Simulation summary

Within r2SCAN+rVV10, a substrate-free ZrO2 film 6 cation layers thick, cut parallel to the (-111) plane of the monoclinic P21/c crystal (adsorbate 2 H2O on each face, 2 La on Zr site(s) and 1 O vacancy per 44 Å² surface cell, dopants centred in the film) (remark: not checked against measurements) is found to have a dopant solution energy (source: hexagonal La2O3, sink: monoclinic ZrO2) of 0.880 eV per La.
Substitutional Au on the Si site in zinc-blende SiGe (alloy with ordered site occupancy, spin-only moment 0 μ_B at charge state -1, 1 μ_B at charge state -2) was studied in HISS (remark: the spin is unsure; the same atoms are lower as another defect; such values missed their lab check), where its luminescence band width at 0 K for capture of a hole by the defect with charge -2 equals 0.10 eV.